{"formula": "IGZO", "sg": "P2/m", "case": "Ga monovacancy (V_Ga), Ga and Zn ordered in rows, charge 0, spin 1/2, about C1 symmetry, nucleus: Zn with 5 O at 1.95 to 2.24 Å, 2.94 Å from the atom with the most spin", "xc": "HSE06", "remark": "the state is in doubt; the isotropic part lacks core polarization", "isotropic hyperfine coupling constant of ⁶⁷Zn [MHz]": -6.37, "axial hyperfine parameter b(⁶⁷Zn) (where A∥ = a + 2b) [MHz]": -0.41}
{"formula": "isolated neutral Sr–Ag atom pair", "case": "lowest electronic state found, relative to the separate atoms", "xc": "scalar-relativistic ωB97M-V", "remark": "not checked against measurements", "two-body interaction energy at 0.7 Å separation [eV]": 893.1, "two-body interaction energy at 0.8 Å separation [eV]": 541.5, "two-body interaction energy at 0.9 Å separation [eV]": 327.5, "two-body interaction energy at 1 Å separation [eV]": 202.3, "two-body interaction energy at 1.1 Å separation [eV]": 128.4, "two-body interaction energy at 1.2 Å separation [eV]": 83.29}
{"formula": "regular In–O bond near the interface between amorphous In3GaZn2O8 and amorphous HfO2 on top of it", "case": "2.3 Å into the amorphous In3GaZn2O8 from interface 1, total charge 0, reaction: In-O + H2 → In-H + H-O", "xc": "HISS + transition-state theory with a kT/h prefactor", "remark": "one path at one site in one model; the bonds that change differ from those named; not checked against measurements", "log10 of the ZPE-corrected forward rate constant in s⁻¹ at 125 °C": -1.0, "log10 of the ZPE-corrected forward rate constant in s⁻¹ at 400 °C": 4.9, "common logarithm of the zero-point-corrected back-reaction rate in s⁻¹ at 125 °C": 9.2, "common logarithm of the zero-point-corrected back-reaction rate in s⁻¹ at 400 °C": 11.0}
{"formula": "isolated neutral Be–O atom pair", "case": "lowest electronic state found, classical scattering by the repulsive part of the potential, by centre-of-mass energy", "xc": "scalar-relativistic PBE0", "remark": "not checked against measurements", "momentum-transfer cross section at 100 eV [Å²]": 1.08, "momentum-transfer cross section at 300 eV [Å²]": 0.459, "momentum-transfer cross section at 1000 eV [Å²]": 0.159, "momentum-transfer cross section at 3000 eV [Å²]": 0.0494}
{"formula": "pristine TiN(100)", "case": "Mo atom (in Cl4Mo; bonded to 4 Cl, and to N of the surface) of the adsorbed product of the step MoCl5 → MoCl4* + Cl*, coverage 0.86 per nm²", "xc": "PBEsol ΔSCF on r²SCAN+rVV10 geometries", "remark": "its lab check passed, but had no case like this; its calibration, in a metal, may not carry over; the product may have lower forms; about the mean of a spin-split line; less sure for a transition metal in a compound", "Mo 3d5/2 XPS peak position on a Fermi-referenced binding-energy scale calibrated with one measured line [eV]": 228.18}
{"formula": "gas-phase reaction AlHMe2 + HF → AlMe2F + H2", "xc": "ωB97M-V", "remark": "not checked against measurements; the reactants first form a complex; the barrier from the reactants' complex may be much higher", "enthalpy of activation, ΔH‡, at T = 298 K for a single step, with separated reactants as the zero of enthalpy [kJ/mol]": -39.8, "Gibbs free energy of activation at 298 K and 1 bar (one step, relative to separated reactants) [kJ/mol]": 2, "Gibbs free energy of activation at 500 K and 1 bar (one step, relative to separated reactants) [kJ/mol]": 31, "Gibbs free energy of activation at 700 K and 1 bar (one step, relative to separated reactants) [kJ/mol]": 60, "Eyring activation entropy of one step at 298 K and 1 bar, with separated reactants as reference [J/(mol K)]": -141}
{"formula": "reaction [ZrCl3(H2O)4]⁺ + Cl⁻ ⇌ [ZrCl4(H2O)2] + 2 H2O in aqueous solution", "xc": "r²SCAN-D4/SMD//B3LYP-D4 with no outer waters", "remark": "the same calculation in ωB97M-V/SMD missed its lab check; the method's mean absolute error on like measurements is 8.8 log units", "log10 of the stability constant at 25 °C": 9.6}
{"formula": "tungsten disilicide", "sg": "I4/mmm", "case": "C11b structure, in compression along [110], other stresses relaxed", "xc": "r2SCAN", "change in volume when compressed to 0.8% strain [%]": -0.6, "change in volume when compressed to 2% strain [%]": -1.5, "change in volume when compressed to 4% strain [%]": -2.9, "change in volume when compressed to 6% strain [%]": -4.2, "change in volume when compressed to 8% strain [%]": -5.4, "change in volume when compressed to 10% strain [%]": -6.5}
{"formula": "amorphous SiO2 surface with 4.1 F atoms per nm²", "case": "reaction F* + HfCl4 → Cl* + HfFCl3, 1.45 nm² cell", "xc": "HSE06-D3(BJ)//r²SCAN+rVV10", "remark": "not checked against measurements; one patch of a glass that a learned potential made; the slab has a lower form", "reaction energy before product desorption, relative to the separated reactants [eV]": -0.18, "reaction energy including product desorption, relative to the separated reactants [eV]": 0.31, "energy cost of desorbing the volatile by-product [eV]": 0.49}
{"formula": "adsorbed N2H4 on a bare monoclinic HfO2 (-111) surface", "case": "coverage 0.76 per nm², intact", "xc": "r²SCAN+rVV10", "net Bader charge of the adsorbate [e]": 0.09, "change in vacuum level on adsorption [eV]": -0.97}
{"formula": "amorphous multicomponent oxide with In, Ga and Zn cations in a mole ratio of 5:1:3", "case": "O atom (bonded to 3 In and 1 Zn; 3.73 Å from the defect) at an O vacancy (charge +2; the missing O was bonded to 4 In; nearest metals In at 2.1 Å, In at 2.4 Å, In at 2.5 Å, In at 2.6 Å and Zn at 3.7 Å)", "xc": "r2SCAN", "remark": "such values missed their lab check; a learned potential made the glass", "¹⁷O quadrupolar coupling constant C_Q [MHz]": 2.96, "electric field gradient asymmetry parameter": 0.64}
{"formula": "the gas-phase reaction Y(vinyl)3 → Y(vinyl)2 + vinyl", "xc": "ωB97M(2)//PBE0-D3(BJ)", "remark": "not checked against measurements", "ΔH_diss(298 K) of the bond [kJ/mol]": 341.4}